Calculated properties

Compound & Space group & Case & Method & Remark & Result & expt. \\
\hline
Al7GaN8 & P3m1, #156 & -2.25% isotropic strain within the (0001) plane & mBJ & - & mh* (harmonic average over directions) 0.827 m_e & - \\
In2GaP3 & Imm2 & +1.6% uniaxial strain along [010], other dimensions held & DFT (PBEsol) & - & mh* (harmonic average over directions) 0.133 m_e; total energy per atom referenced to zero strain 2.320 meV per atom; longitudinal stress in uniaxial tension (+) or compression (−) 2.023 GPa & - \\
ZrTiO4 & Pmn21 & +6.75% shear strain between [100] and [010] & DFT (PBEsol) & doubtful & mh* (harmonic average over directions) 4.661 m_e & - \\
enargite-type copper thiophosphate & - & - & LAK & doubtful & mh* (harmonic average over directions) 0.749 m_e & - \\
Zn2HgS3 & P3m1, #156 & -1% isotropic strain within the (0001) plane & r2SCAN meta-GGA & - & mh* (harmonic average over directions) 0.455 m_e; total energy per atom referenced to zero strain 1.632 meV per atom; mean biaxial stress (tension positive) -1.172 GPa & - \\
cubic potassium cadmium fluoride & Pm-3m, #221 & - & r2SCAN meta-GGA & doubtful & mh* (harmonic average over directions) 1.008 m_e & - \\
LaSO & Cmce, #64 & +1.5% uniaxial deformation along [100], cell otherwise fixed & DFT (PBEsol) & doubtful & mh* (harmonic average over directions) 0.843 m_e & - \\
Al2LuLaO6 & P-3m1, #164 & +2.25% equibiaxial strain in (11-20), other strain components zero & r2SCAN meta-GGA & - & mh* (harmonic average over directions) 1.938 m_e; total energy per atom referenced to zero strain 14.07 meV per atom; mean biaxial stress (tension positive) 8.196 GPa & - \\
YSiGeNbO8 & I-4m2, #119 & - & r2SCAN meta-GGA & - & mh* (harmonic average over directions) 3.131 m_e & - \\
Al2YLuO6 & Imm2, #44 & - & DFT-LDA & - & mh* (harmonic average over directions) 1.025 m_e & - \\
NbTaO5 & Pmc2_1, #26 & -2.25% isotropic strain within the (001) plane & r2SCAN meta-GGA & doubtful & mh* (harmonic average over directions) 4.287 m_e & - \\
W2S3Te & P3m1, #156 & - & PBE+D3(BJ) & - & mh* (harmonic average over directions) 0.768 m_e & - \\
Zn2InAl3O8 & R-3m & - & DFT-LDA & - & mh* (harmonic average over directions) 1.753 m_e & - \\
GaInN2 & Cm, #8 & - & DFT (PBEsol) & - & mh* (harmonic average over directions) 0.214 m_e & - \\
sulvanite-type Cu3TaSe4 & P-43m & +0.8% uniaxial strain along [111] & DFT (PBEsol) & - & mh* (harmonic average over directions) 0.586 m_e; total energy per atom referenced to zero strain 0.231 meV per atom; longitudinal stress in uniaxial tension (+) or compression (−) 0.413 GPa & - \\
PtSnS2Se2 & - & sheet & rev-vdW-DF2 & - & mh* (harmonic average over directions) 0.422 m_e & - \\
Li3NaH4 & Pmmm, #47 & +1.5% isotropic strain within the (100) plane & DFT (PBE) & - & mh* (harmonic average over directions) 0.676 m_e; total energy per atom referenced to zero strain 0.879 meV per atom; mean biaxial stress (tension positive) 1.242 GPa & - \\
Ba3B2As4 & P2_12_12_1, #19 & - & DFT (PBEsol) & - & mh* (harmonic average over directions) 1.554 m_e & - \\
NbTaLi2O6 & R3, #146 & +1.2% uniaxial deformation along [0001] & DFT-LDA & - & mh* (harmonic average over directions) 2.551 m_e; total energy per atom referenced to zero strain 1.014 meV per atom; longitudinal stress in uniaxial tension (+) or compression (−) 2.662 GPa & - \\
AlCuSSe & Cc, #9 & - & DFT (PBE) & - & mh* (harmonic average over directions) 0.487 m_e & - \\
ZnPbO2 & P4/nmm, #129 & +2% isotropic strain within the (001) plane & PBE+D3(BJ) & doubtful & mh* (harmonic average over directions) 0.755 m_e & - \\
RbLaS2 & R-3m & -0.8% uniaxial strain along [0001] & PBE+D3(BJ) & - & mh* (harmonic average over directions) 0.700 m_e; total energy per atom referenced to zero strain 0.311 meV per atom; longitudinal stress in uniaxial tension (+) or compression (−) -0.413 GPa & - \\
Mo3WS8 & P-6m2, #187 & +1.5% uniaxial deformation along [11-20] & DFT-LDA & - & mh* (harmonic average over directions) 0.696 m_e & - \\
Pb2TiSnO6 & Pmm2 & -0.5% uniaxial strain along [100] & r2SCAN meta-GGA & doubtful & mh* (harmonic average over directions) 0.607 m_e & - \\
Ta2ScYO8 & P2, #3 & +1.6% equibiaxial strain in (001), other strain components zero & GLLB-SC & doubtful & mh* (harmonic average over directions) 2.588 m_e & - \\
Ga3Al2N5 & R3m & +1.5% biaxial strain in the (0001) plane & r2SCAN meta-GGA & - & mh* (harmonic average over directions) 0.577 m_e; total energy per atom referenced to zero strain 7.236 meV per atom; mean biaxial stress (tension positive) 6.983 GPa & - \\
ZnSe (zinc selenide) & - & +3.6% isotropic strain within the (001) plane & rev-vdW-DF2 & - & mh* (harmonic average over directions) 0.190 m_e & unstrained ZnSe (F-43m): hole mass = 0.6 m_e (density-of-states) \\
Si2N2O & Cmc21 & +2% biaxial strain in the (100) plane & WC & - & mh* (harmonic average over directions) 1.944 m_e & - \\
Mg2Be2TeSe3 & R3m & - & DFT (PBE) & - & mh* (harmonic average over directions) 0.438 m_e & - \\
SnGe3Si2N8 & Pm, #6 & - & DFT-LDA & - & mh* (harmonic average over directions) 1.421 m_e & - \\
MoWS4 & Cm, #8 & -1.2% isotropic strain within the (100) plane & DFT (PBE) & - & mh* (harmonic average over directions) 0.759 m_e & - \\
ZnMg2O3 & P-3m1, #164 & - & r2SCAN meta-GGA & - & mh* (harmonic average over directions) 1.106 m_e & - \\